Computed values

DFT (r2SCAN) run on Nb₃TiC₄ (Cmmm) finished: ΔE_f = -0.74 eV atom⁻¹
r2SCAN+rVV10 run on C₁₂H₁₄N₂NiO₈ (P1̄) finished: closest H–O contact distance = 0.98 Å, closest H–C contact distance = 1.08 Å, closest C–O contact distance = 1.25 Å, closest N–C contact distance = 1.33 Å, d_NN(C–C) = 1.38 Å, closest N–Ni contact distance = 2.02 Å